Computed values

With rev-vdW-DF2//r2SCAN+rVV10, we obtain for HfCp(NMe2)3 adsorbed on hydroxylated monoclinic HfO2(-111), with 2.3 terminal OH, 2.3 bridging OH and 2.3 H2O per nm² (intact molecule, surface coverage 0.76 nm^-2) (remark: not checked against measurements) an energy of adsorption, negative when adsorption is favorable of -0.87 eV.